Simulation summary

With r2SCAN meta-GGA, we obtain for Au$_2$Ag$_3$Mn in No. 12 a magnetization M of 0.00 μB/atom.